DFT results

When a slab cut parallel to the (001) plane of InSn2 (≈7-Å-thick layer) is calculated with DFT-PBEsol, the lattice constant a is 3.270 Å, the mean distance to the nearest neighbour is 3.270 Å and the height between the outermost atoms is 4.780 Å.

When silicon substituting for zinc in ilmenite-type O3TiZn (1 in every 8 substituted) is calculated with DFT-PBEsol, the lattice constant a is 5.047 Å, the lattice constant c is 13.72 Å, the mean distance from the doped site to its 6 nearest neighbours is 1.846 Å and the change in volume per atom is -1.716 %.

When molybdenum substituting for manganese in Ge2MnSc2 (space group P4/mbm, tetragonal) (1 in every 6 substituted) is calculated with DFT-r2SCAN (remark: not the ground state), the lattice constant a is 6.749 Å, the lattice constant c is 3.995 Å, the mean distance from the doped site to its 4 nearest neighbours is 2.645 Å and the change in volume per atom is -0.295 %.

We ran DFT-r2SCAN on aluminum substituting for gallium in BaGa2MgZn (space group I-4m2, tetragonal) (dopant: Al, 25%) and found that its lattice constant a is 4.608 Å, its lattice constant c is 11.29 Å, its mean distance from the doped site to its 5 nearest neighbours is 2.756 Å and its change in volume per atom is 1.237 %.